Calculated properties

Compound & Space group & Method & Remark & Piezoelectric coefficient d11 [pC/N] & Piezoelectric coefficient d12 [pC/N] & Piezoelectric coefficient d13 [pC/N] & Piezoelectric coefficient d14 [pC/N] & Piezoelectric coefficient d15 [pC/N] & Piezoelectric coefficient d16 [pC/N] \\
\hline
Sr2RhRuO8 & P1 & r²SCAN and HSE06 & signs depend on the cell's orientation & 8.3 & -7.0 & 0.6 & -7.5 & -3.1 & -0.7 \\